[r2SCAN] amorphous Ni50B30W20 (remark: a learned potential made the glass): Kubo-Greenwood resistivity at 300 K = 167 μΩ cm
[r2SCAN] W50B40Ta10 glass (remark: a learned potential made the glass): Kubo-Greenwood resistivity at 300 K = 171 μΩ cm
[r2SCAN] Hf60Cu40 glass (remark: a learned potential made the glass): Kubo-Greenwood resistivity at 300 K = 194 μΩ cm
[r2SCAN] Cu72Nb28 glass (at.%) (remark: a learned potential made the glass; the alloy has partly unmixed): Kubo-Greenwood resistivity at 300 K = 127 μΩ cm
[r2SCAN] amorphous Zr32Cu31Ta19P18 (remark: a learned potential made the glass): Kubo-Greenwood resistivity at 300 K = 203 μΩ cm
[r2SCAN] Ta40W40Si20 glass (remark: a learned potential made the glass): Kubo-Greenwood resistivity at 300 K = 184 μΩ cm
[r2SCAN] Ti60Si40 glass (remark: a learned potential made the glass): Kubo-Greenwood resistivity at 300 K = 213 μΩ cm
[r2SCAN] Ni67Zr33 glass (at.%) (remark: a learned potential made the glass; some cells are partly ordered): Kubo-Greenwood resistivity at 300 K = 162 μΩ cm
[r2SCAN] Zr67La14B19 glass (at.%) (remark: a learned potential made the glass): Kubo-Greenwood resistivity at 300 K = 171 μΩ cm
[r2SCAN] Ti51Hf26Nb18Al5 glass (at.%) (remark: a learned potential made the glass; some cells are partly ordered): Kubo-Greenwood resistivity at 300 K = 174 μΩ cm
[r2SCAN] Ni50Zr50 glass (remark: a learned potential made the glass): Kubo-Greenwood resistivity at 300 K = 170 μΩ cm
[r2SCAN] Al88Y6.4Ni5.6 glass (at.%) (remark: a learned potential made the glass): Kubo-Greenwood resistivity at 300 K = 58.2 μΩ cm
[r2SCAN] Ta74Si26 glass (at.%) (remark: a learned potential made the glass): Kubo-Greenwood resistivity at 300 K = 192 μΩ cm
[r2SCAN] amorphous Ni63Ir28P9 (remark: a learned potential made the glass; some cells are partly ordered): Kubo-Greenwood resistivity at 300 K = 99.5 μΩ cm
[r2SCAN] Ni67Ir22Ta11 glass (at.%) (remark: a learned potential made the glass; some cells are partly ordered): Kubo-Greenwood resistivity at 300 K = 103 μΩ cm
[r2SCAN] W50Ir40Au10 glass (remark: a learned potential made the glass; some cells are partly ordered): Kubo-Greenwood resistivity at 300 K = 167 μΩ cm